Computed values

Task: estimate the r2SCAN+rVV10 result for tetragonal Y₃Ni₄B₄C₃ (space group I4/mmm, no. 139).
Answer: plasma frequency maximized over polarization directions 3.45 eV and ħω_p,max − ħω_p,min 0.83 eV